DFT results

| crystal | symmetry | case | theory | remark | result |
|---|---|---|---|---|---|
| ZrSe2O6 | P-3m1 | +1.5% biaxial strain in the (0001) plane | rev-vdW-DF2 | - | calculated minimum direct energy gap 3.987 eV |
| Ge3Pb6Sn | I-4m2 | - | DFT-HSE06 | doubtful: it includes the strain energy of another functional's geometry | E_f 0.25 eV per atom |
| CdPbSe4Zn | I-4 | - | DFT-HSE06 | - | V/N 28.5 Å³/atom |
| Cr3Mo5 | Im-3m | - | DFT-r2SCAN | - | V/N 14.1 Å³/atom |
| Br6GaY | Fm-3m | - | DFT-PBEsol | - | E_f -1.26 eV per atom |
| Ag2BaPbZn | Imm2 | - | r²SCAN+SOC | - | V/N 25.7 Å³/atom |
| F4Tl2Zn | I4/mmm | - | WC | - | calculated minimum direct energy gap 3.586 eV |
| CuInSn | P4/nmm | - | DFT (LDA) | - | calculated VBM–CBM gap 0.00 eV |